Computed values

formula & space group & theory & result \\
\hline
Sr2Pd3As3 & Immm & r²SCAN & E_f -1.0 eV atom⁻¹ \\
pyrochlore Gd2Pd2O7 & - & r²SCAN & average Bader charge of Gd 2.19 e; average Bader charge of Pd 1.52 e; average Bader charge of O -1.06 e \\
YHf2Cu6 & P6/mmm & r²SCAN & interband part of Im ε(ω) at a photon energy of 3 eV 9.5; interband part of Im ε(ω) at a photon energy of 5 eV 5.6 \\
Sn3BrF5 & P21/c & r²SCAN & energy separation between the two highest valence bands 0.00 eV \\
Ca3La2Y2 & Cmmm & r²SCAN & density of states at the Fermi energy 1.27 per eV per atom \\
TiMn4Pd15 & P4/mmm & r²SCAN & average Bader charge of Ti 1.60 e; average Bader charge of Mn 0.97 e; average Bader charge of Pd -0.36 e \\
MnN2F2 & C2/m & r²SCAN+rVV10 shifted to the HSE06 gap & threshold energy for direct absorption of 1 per micrometer 5.39 eV; calculated blueshift of the absorption onset from the bandgap 0.35 eV; threshold energy for direct absorption of 10 per micrometer 9.34 eV; direct optical absorption coefficient α at λ = 589 nm 0.00 per μm; theoretical maximum power conversion efficiency of a 0.5 μm thick solar cell from direct absorption 0.0 % \\
Ti3TaW & C2/m & r²SCAN & (ρλ)_max (worst transport axis) 15.3 ×10⁻¹⁶ Ω m² \\